First-principles data

According to rev-vdW-DF2, Mg₃Sc (space group P6₃/mmc, hexagonal) (remark: doubtful: the cell isn't fully relaxed) has an average DOS within approximately ±0.2 eV of the Fermi level of 0.878 states/eV per atom.

According to r2SCAN+SOC, Y₃SbBi₂ (space group P3̄m1, trigonal) has an average DOS within approximately ±0.2 eV of the Fermi level of 0.137 states/eV per atom.